With RPBE on r2SCAN geometries, we obtain for dissolved Ru in TaC in Fm-3m (rich limits set by the pure elements or spontaneous vacancies, ignoring other compounds) (remark: not checked against measurements) an equilibrium interstitial diffusion activation energy Q in the Ta-rich limit, measured from its lowest-energy site of 7.58 eV and an equilibrium interstitial diffusion activation energy Q in the C-rich limit, measured from its lowest-energy site of 7.99 eV.